Calculated properties

HSE06 predicts that a V_N–H complex near the Al2SiO5/GaN(0001) interface (N-face GaN(000-1)/Al2SiO5, interface no. 2, 0.8 Å on the GaN side) (remark: one site in one model; includes a wider rearrangement of the stack; its depth differs with its charge; not checked against measurements) has a H binding energy at fixed charge state q = 0 (free-atom reference, positive = bound) of 3.12 eV and a binding energy with respect to free atomic hydrogen for a Fermi level at the GaN conduction-band edge (positive means favourable) of 2.85 eV.
ωB97M-V/SMD//B3LYP-D4 predicts that F⁻ attack on SiH(SiH3)2–H (molecular model of silicon) in water with rupture of the Si–H bond (no additional explicit waters, 1 M etchant, associative pathway) (remark: this method missed its lab check; rough, as its top isn't a saddle; with so few waters the barrier may be far off) has a free energy of activation ΔG_act (25 °C, max. rise from reactants or any prior minimum) of 88.9 kJ mol⁻¹, a decadic logarithm of the Eyring–Polanyi rate per bond in s⁻¹ at 25 °C with etchant at 1 mol dm⁻³ of -2.8 and a log_10 of the second-order transition-state theory rate constant per bond in M⁻¹ s⁻¹ (25 °C, dilute limit) of 1.9.
r2SCAN predicts that Al diffusion along the coincidence interface of Cu(111) with Al-terminated α-Al2O3(0001) (matched at 13:4 surface cells, rotated by 13.9°, Al2O3 strained by -4.2% and -4.2%) (remark: this method missed its lab check; an idealized interface; the cell's two interfaces act on each other across the thin layer) has a segregation energy from the energetically most favorable site in bulk copper (negative if exothermic) of -2.08 eV.
r²SCAN+rVV10 predicts that the band of the rock of CH3 bonded to Si (the highest in wavenumber of 4 such; 3 modes per cell) at the reacting site after the step SiMe3Cl → SiMe3* + Cl* on bare (0001) surface of α-Al2O3 (computational cell 1.4 nm² in area) (remark: such values missed their lab check in r2SCAN+rVV10; other bonds also changed, which the equation doesn't show; the product may have lower forms) has a lowest harmonic normal-mode frequency within the band of 849 1/cm and a highest harmonic frequency in the band of 868 1/cm.
HSE06 on r²SCAN geometries gives a Zn atom (bonded to 4 O; 3.98 Å from the defect) at an O vacancy holding two H (charge 0; as two H on metals; the missing O was bonded to 2 Ga and 1 Zn; nearest metals Ga at 1.7 Å, Zn at 1.8 Å, Ga at 2.1 Å, Ga at 3.0 Å and Ga at 3.3 Å) in amorphous Ga-Zn-O with Ga:Zn = 2:1 (remark: such values missed their lab check; a learned potential made the glass) a QCC C_Q for Zn-67 of 31.5 MHz.
r²SCAN-D4//ωB97X-D3(BJ) gives the reactant complex of the gas-phase addition W((CH3)3CN)2(N(CH3)2)2 + SiH2Cl2 → W(SiH2ClNC(CH3)3)((CH3)3CN)(N(CH3)2)2Cl (singlet) (remark: not checked against measurements) an enthalpy relative to the separated reactants at 298 K of -17.3 kJ mol⁻¹.
B3LYP-D4/C-PCM gives H3O⁺-mediated Ge–Si bond hydrolysis in Ge(OH)3–SiH3 (SiGe cluster model) in aqueous solution (dissociative mechanism, 3 additional explicit waters, etchant concentration 1 mol/L) (remark: this method missed its lab check; probably too high, as the hydronium must stay beside the bond; ωB97M-V's barriers for Ge and SiGe are far above those from measured etch rates) a ΔG(lower → upper point) at T = 25 °C using the barrier-determining pair from ωB97M-V of 228.0 kJ mol⁻¹.
optB88-vdW//rev-vdW-DF2 predicts that the decomposition of SiHCl3* to SiHCl2* + Cl* over silicon-terminated tetragonal WSi2(112) with preadsorbed oxygen (12.9 atoms/nm²) (slab area 1.24 × 10⁻¹⁴ cm² per cell) (remark: the same calculation in rev-vdW-DF2 missed its lab check on clean surfaces' barriers; the surface itself rearranges; may include a further rebuilding of the surface; the barrier may be too low, as DFT didn't follow the whole path) has an E_TS − E_IS, with the adsorbed reactant as initial state of 1.32 eV, an E_a,rev (from separately adsorbed products) of 1.92 eV and a transition-state energy relative to the gas-phase reactant of 0.66 eV.
r²SCAN on HSE06 geometries predicts that Cr replacing Si (Cr_{Si}) in 3C-silicon carbide (space group No. 216) (3C polytype, charge +1, spin 1/2, about D2d symmetry, nucleus: Cr with 4 C at 1.89 to 1.90 Å, part of the defect and with the most spin) (remark: not checked against measurements) has a ⁵³Cr quadrupole coupling constant of -22.6 MHz.
LAK on r²SCAN geometries predicts that an O atom (bonded to 3 In and 1 Zn at 2.04 to 2.36 Å) in amorphous In-Zn-O with In:Zn = 2:1 (quenched structure 8, no defects) (remark: such values missed their lab check; a learned potential made the glass) has an electric quadrupole coupling constant C_Q of the O-17 nucleus of 2.84 MHz.
r²SCAN+rVV10 predicts that one Nb atom on free-standing monolayer 1T-HfSe2 with two Se vacancies, one in each face and as close as they can be (remark: this method missed its lab check; the empty opening is metastable) has an adsorption energy at the most stable site, relative to the isolated atom (positive = bound) of 5.01 eV, an E_TS − E_free atom for penetration through the sheet of -3.65 eV, a formation energy at the most stable site, referenced to bulk Nb of 1.75 eV, a saddle-point energy for Nb permeation through the sheet, relative to bulk Nb of 3.11 eV, an energy relative to an adatom on the pristine sheet at its deepest site of -0.96 eV and a transition-state energy of through-layer migration, adatom on the pristine layer as reference of 0.41 eV.
LDA + Kubo-Greenwood on PBEsol geometries gives antisite mixing between the sublattices of Al2Ti (space group No. 65) (Bragg–Williams S = -0.01 (1 perfect order, 0 complete disorder), ferromagnetic initial moments, no thermal vibrations, orientationally averaged, spin-up and spin-down channels conducting in parallel) (remark: not checked against measurements; spin mixing could raise it; relaxed without spin) a ρ_0 of 145 μΩ cm.
RPBE//rev-vdW-DF2 predicts that the reaction CH3OH* + F* → CH3O* + HF* on Mo(321) precovered with 10.8 F per nm² (1.11 nm² cell) (remark: it binds differently on the clean surface) has a transition-state energy relative to that on the clean surface, both referenced to the gas phase of 1.62 eV.
RPBE on r²SCAN geometries predicts that the Ir interstitial (Ir_{i}) in molybdenum mononitride (space group No. 62) (remark: not checked against measurements; the perfect host can distort, which makes this less sure) has a solution energy of Ir relative to bulk Ir of 7.71 eV.
r2SCAN gives an O atom (bonded to 3 In; to 3 In and 1 Ga without the defect; 3.16 Å from the defect) at an O vacancy holding one H (charge -1; as H on metal; the missing O was bonded to 1 In and 2 Ga; nearest metals Ga at 1.7 Å, Ga at 1.9 Å, In at 1.9 Å, In at 3.2 Å and In at 3.3 Å) in amorphous In-Ga-O with In:Ga = 2:1 (remark: not checked against measurements; a learned potential made the glass; it may ionize in a larger cell; metals trap two of the electrons, and in HSE06 such forms are almost never as stable as charge +1; without the cell's charged background, about 0.2 eV higher per unit of positive charge; with the core hole its sign may differ) an initial-state oxygen 1s core-electron binding energy minus its mean value in the film without defects of 0.06 eV and an O 1s BE shift (initial state only, same atom, defective minus pristine) of -0.20 eV.
LAK on r²SCAN geometries predicts that an In atom (with a share of the trapped electrons; neighbours O at 2.09, 2.11 and 2.14 Å; nearest metal In at 2.76 Å; 1.99 Å from the defect) at an O vacancy with one H 3.4 Å away (charge -1; as H on metal; the missing O was bonded to 3 In and 1 Ga; the metals nearest to the vacant site are In at 1.5 Å, In at 2.0 Å, Ga at 2.2 Å, In at 3.3 Å and Ga at 3.6 Å) in amorphous In-Ga-O with In:Ga = 1:1 (remark: such values missed their lab check, which had only other elements; a learned potential made the glass; metals trap two of the electrons, and in HSE06 such forms are almost never as stable as charge +1; the sign means little, as η is near 1) has a ¹¹⁵In nuclear quadrupole coupling constant (C_Q) of -137 MHz and an EFG asymmetry parameter η of 0.93.